First-principles data

formula  symmetry  system  theory  remark  incompressibility [GPa]
MgPt$_{5}$Sn  P4/mmm  -  rVV10  -  155
YMnIn  C2/m  -  PBEsol  -  85
TiZnCd2  P4/mmm  -  HSE03  doubtful: a missing or small moment may come from starting with too little spin, or none  87
BiNiV  P6$_{3}$/mmc  -  PBEsol  not the ground state  134
Pb3CdBi  P2_1/m  -  SevenNet-l3i5 (machine-learned potential)  doubtful: it relaxed to a cell whose proportions differ from the given one's by over 8%  31
BrCa$_{4}$HP$_{2}$  R$\bar{3}$m  -  r2SCAN  -  33
Br$_{2}$Fe$_{2}$O$_{4}$Sr$_{3}$  I4/mmm  -  PBEsol  -  37
BaFLuTe$_{2}$  P4/mmm  -  PBEsol  -  52
Li3VO4  I-42m  -  PET-OMat-S (machine-learned potential)  -  65
Br$_{5}$ClCs$_{2}$Zr  I4mm  -  PET-OMat-S (machine-learned potential)  -  7
BrI$_{3}$Mg$_{4}$S$_{2}$  Cm  keeping the Mg$_{4}$Se$_{2}$I$_{3}$Br lattice  rVV10  -  19
LiLuNiSi  F$\bar{4}$3m  -  r2SCAN  -  110
Ag$_{3}$Cl$_{2}$S  Immm  -  SevenNet-l3i5 (machine-learned potential)  doubtful: it relaxed to a cell whose proportions differ from the given one's by over 8%  43
ZrFeGa5  P4/mmm  -  PET-OMat-S (machine-learned potential)  -  103
NiSiV  P$\bar{6}$2m  -  HSE06  not the ground state  190
BaSb$_{3}$  P2$_{1}$/c  -  PBEsol  -  27
AuFe$_{4}$Ti$_{5}$  P4/mmm  -  SevenNet-0 (machine-learned potential)  -  150
Ta2RuAl3  P63/mmc  -  MACE-MPA-0 (machine-learned potential)  -  182
Ba$_{2}$CdO$_{6}$Os  Fm$\bar{3}$m  -  MACE-MPA-0 (machine-learned potential)  -  114
Ag$_{4}$CaP$_{2}$  Cmmm  -  PET-MAD-S 1.6 (machine-learned potential)  -  77
CoIn  Pm$\bar{3}$m  -  r2SCAN  -  126
LaRuSi$_{2}$  Cmcm  -  PBEsol  -  123
Co$_{5}$Ga$_{4}$Mn  P4/mmm  -  r2SCAN  doubtful: the cell isn't fully relaxed  179
CoFePt$_{2}$  Pmmm  -  PBEsol  -  239